formula	method	remark	result
Si₀.₆₂Al₀.₂₈Mg₀.₁O₁.₇₆ glass	r2SCAN+rVV10	a learned potential made the glass	density 2.533 g/cm³; Young's modulus 83.045 GPa; mean coordination of the cations 4.181; mean bond length 1.723 Å; formation energy -3.003 eV/atom
In₀.₆₆Ga₀.₂₄Sn₀.₁Ox glass	r2SCAN+rVV10	a learned potential made the glass	density 6.60 g/cm³